According to HSE06 on r2SCAN geometries, an O atom (neighbours In at 2.05 Å (which has 5 O), In at 2.09 Å (6 O), In at 2.13 Å (6 O); 2.41 Å from the defect) at interstitial H (charge -1; as H on metal; nearest metals Zn at 1.7 Å, In at 1.9 Å, In at 2.2 Å, In at 2.8 Å and In at 3.2 Å) in amorphous multicomponent oxide with In, Ga and Zn cations in a mole ratio of 3:1:2 (remark: such values missed their lab check; a learned potential made the glass; usually not the lowest form at this charge) has an oxygen-17 quadrupolar coupling C_Q of 3.11 MHz and a η (EFG) of 0.51.

According to harmonic transition-state theory on rev-vdW-DF2, the reaction Ru(CH3)Cp(CO)2* + O* → Ru(cyclo[CCHCHCHCH])(CH3)(CO)2* + OH* on Ru(0001) precovered with 10.1 O per nm² (1.59 nm² cell) (remark: this method missed its lab check on clean surfaces' barriers; may be too fast, as any rise to the separated fragments isn't counted) has a log10 of the forward rate constant in s⁻¹ at 200 °C, per site at unit coverages of 2.3, a log10 of the forward rate constant in s⁻¹ at 300 °C, per site at unit coverages of 4.6 and a log10 of the forward rate constant in s⁻¹ at 400 °C, per site at unit coverages of 6.2.

According to optB86b-vdW on r2SCAN geometries, a Fe_Zr center in Zr in P6_3/mmc, hexagonal (remark: not checked against measurements) has a dissolution energy of Fe, referenced to bulk Fe of 0.98 eV.

At the HSE06 hybrid DFT level, a Co_i center in monoclinic As2Te3 (remark: a lower state may be missing; spin-orbit coupling matters here, and is left out; less sure for a partly filled d or f shell; a less sure level; this method missed its lab check) shows a (2+/-) level relative to the valence band maximum of 0.47 eV and a (2+/-) level's depth below the conduction band minimum of 0.26 eV.

According to r2SCAN meta-GGA, W in Pm-3n, cubic (A15 crystal, stretched in the [110] direction, cell otherwise free to relax) has a [001] lateral strain at a longitudinal tensile strain of 1% of -0.1 %, a [001] lateral strain at a longitudinal tensile strain of 2.5% of -0.3 %, a [001] lateral strain at a longitudinal tensile strain of 5% of -0.6 %, a [001] lateral strain at a longitudinal tensile strain of 7.5% of -0.9 %, a [001] lateral strain at a longitudinal tensile strain of 10% of -1.3 % and a [001] lateral strain at a longitudinal tensile strain of 12.5% of -1.7 %.

According to ωB97M-V/SMD//B3LYP-D4, the aqueous cleavage of the Si-N bond of Si(NH2)(OH)2-NH2 (a cluster model of silicon nitride) by H3PO4 (3 further explicit waters, etchant at 1 mol/L, associative path) (remark: this method missed its lab check) has an electronic energy change on forming the second intermediate (an adduct) from the isolated reactants of -102.2 kJ/mol, an electronic energy change from the isolated reactants to transition state 2 (hydrogen transfer) of -98.3 kJ/mol and an electronic energy of the adduct (third intermediate) referenced to the infinitely separated reactants of -159.4 kJ/mol.

According to CCSD(T)//ωB97X-D3(BJ), the gas-phase dissociative electron attachment e⁻ + SnMe3(NCO) → SnMe2(NCO) + CH3⁻ (remark: not checked against measurements) has a 0 K thermochemical threshold energy of 2.95 eV.

According to harmonic transition-state theory on RPBE//rev-vdW-DF2, hfac* + NH3* → Hhfac* + NH2* on Ir(100) (Hhfac: hexafluoroacetylacetone (enol), hfac: hexafluoroacetylacetonate) (remark: a lower minimum lies just before the saddle) has a log10 of the forward rate constant in s⁻¹ at 200 °C, per site at unit coverages of 1.6, a log10 of the forward rate constant in s⁻¹ at 300 °C, per site at unit coverages of 3.4 and a log10 of the forward rate constant in s⁻¹ at 400 °C, per site at unit coverages of 4.6.

At the r2SCAN+rVV10 level, a short-circuited Ru(0001)/wurtzite Al0.67Sc0.33N(0001)/Ru(0001) capacitor (8 cation planes thick, ordered alloy with zigzag chains of the rarer cation, hcp Ru strained to fit the film, abrupt single-domain model, with 1/3 N removed for each outermost cation at its top interface, polarized away from the top interface) (remark: the same calculation in HSE06 missed its lab check) shows an electron barrier height for polarization directed away from the interface of 1.33 eV, an n-type SBH (polarization into the interface) of 1.75 eV, a Φp (P pointing away from the interface) of 2.00 eV and a hole Schottky barrier height with polarization pointing toward the interface of 1.58 eV.

According to optB88-vdW//rev-vdW-DF2, the reaction PtCl2(CO)2* + H* → PtCl(CO)2* + HCl* on Si-terminated PtSi(011) (axes b < a < c) precovered with 2.5 H per nm² (surface cell area 1.58 nm²) (remark: the same calculation in rev-vdW-DF2 missed its lab check on clean surfaces' barriers; the barrier may be too high, as the path starts above the reactants' lowest state; the clean surface's value is doubtful) has a ΔΔE_TS (covered − clean, each vs. gas phase) of 0.04 eV.

According to HSE06 ΔSCF on r2SCAN+rVV10 geometries, a surface Ge atom (bonded to 3 Ge, and to Zn of the adsorbate; 0.4 Å below the adsorbate-free surface's top heavy atom; one of 2 alike) beside the adsorbed product of the step ZnEt* → Zn* + Et* (earlier: ZnEt2 dissociates at its bond to Et) on Ge(100)-p(2×2) (clean, buckled dimers) (areal coverage of 0.78 per square nanometer) (remark: its lab check passed, but had no case like this; a 3p hole stands in for the 3d one; the product may have lower forms) has a Ge 3d5/2 BE (vs. E_vac of the adsorbate-free surface, one-point calibration to experiment) of 33.64 eV and a Ge 3d5/2 relative binding energy (substrate line set to zero) of -0.18 eV.

According to TASK on r2SCAN+rVV10 geometries, a tetragonal P42/nmc HfO2 (100) film sandwiched between Rh(110) electrodes under short-circuit conditions (thickness 8 cation planes, lattice fixed to that of the polar phase, pseudocubic notation, in-plane fourfold axis along the long axis of the polar phase, fcc Rh electrodes matched to the film, abrupt single-domain) (remark: the same calculation in HSE06 missed its lab check) has a conduction band offset from the electrode Fermi level, mean of both interfaces of 2.72 eV and a valence band offset to the electrode Fermi level, averaged over both interfaces of 3.32 eV.

At the r2SCAN meta-GGA level, diffusion of the pair of substitutional Zr and a vacancy on Si sites along the (211) twin boundary in C11b WSi2 (remark: not checked against measurements; may be too low, as the bulk's cell is small) shows an E_segr vs the same defect in bulk WSi2 (<0 = bound) of -3.28 eV.

According to HSE06 hybrid DFT, the Si_Zr-Al_Zr associate in monoclinic ZrO2 (charge 0, spin 1/2, about C1 symmetry, nucleus: Si with 4 O at 1.64 to 1.66 Å, part of the defect, 2.89 Å from the atom with the most spin) (remark: a lower, rearranged state exists; the isotropic part lacks core polarization) has a ²⁹Si principal hyperfine coupling constant (smallest in magnitude) of 17.3 MHz, a middle principal silicon-29 HFC value by magnitude of 18.8 MHz and a largest-magnitude principal component of A(²⁹Si) of 19.6 MHz.

At the HSE06-D3(BJ)//r2SCAN+rVV10 level, the reaction I* + H* → HI(g) (recombinative desorption) at two neighbouring top atoms (Ge-I and Sn-H) on otherwise H-covered Ge(111) (1.25 nm² cell) (remark: not checked against measurements) shows a ΔE_rxn (separated products) of 2.45 eV.

At the HSE06 hybrid DFT level, F on O's site next to Li on Ga's site in beta-Ga2O3 in C2/m (charge +1, spin 1, on the Ga site with 4 O at a mean 1.84 Å and the O site with 3 Ga at a mean 1.91 Å, about Cs symmetry, nucleus: Ga with 4 O at 1.82 to 1.89 Å, 1.89 Å from the atom with the most spin, mean of 2 alike) shows a net unpaired spin inside the atomic Voronoi polyhedron of -0.006 electrons, a net s-electron spin within the atom's projector augmented-wave sphere of -0.005 electrons, a spin-up minus spin-down p occupation in the atom's PAW sphere of -0.010 electrons and a d-projected spin magnetization within the atom's PAW sphere of 0.004 electrons.